Simulation summary

| Compound | Symmetry | System | Theory | Vacuum work function [eV] |
|---|---|---|---|---|
| Heusler Co2TiAl | Fm-3m | (110) surface | DFT (r2SCAN) | 4.51 |
| MnNi2In4 | P4/mmm | (101) surface | DFT (r2SCAN) | 4.16 |
| Zr₂Ni₆Cu intermetallic | C2/m | (13-1) surface, no spin | DFT (r2SCAN) | 4.10 |
| Fe2Ni3 | C2/m | (20-1) surface | DFT (r2SCAN) | 3.95 |